Ba2RhTaO6 in Fm-3m, No. 225
functional: DFT-r2SCAN
energy above hull: 17 meV/atom
cohesive energy: 6.19 eV/atom
density: 8.18 g/cm³
formation energy with spin-orbit coupling: -2.736 eV/atom